Compound	System	Method	Remark	Metal off-centring along the M–O chain axis [Å]
an NbOI2-type monolayer of TaOFCl (Cl and F on alternate bridges, with the metals paired across Cl)	relaxed from a polar start	PBEsol	the same calculation in r2SCAN+rVV10 missed its lab check; it has no polar well	0.000
monolayer TaOClI (NbOI$_2$ type, ordered Cl/I bridges, metals paired across the chlorine bridges)	geometry optimization started from a polar phase	r²SCAN	the same calculation in r2SCAN+rVV10 missed its lab check; it has no polar well	0.000
monolayer of NbOI$_2$-structured TaOBrI with its Br above and its I below	geometry optimization started from a polar phase	LDA	the same calculation in r2SCAN+rVV10 missed its lab check; it has no polar well	0.000
single-layer NbOI$_2$ with the NbOI$_2$ structure	with +4% biaxial strain applied, after relaxing an initially polar structure	r2SCAN+rVV10	this method missed its lab check	0.242